r²SCAN predicts that O₃RbRu (Fd3̄m) has a formation energy from the elements of -1.32 eV atom⁻¹.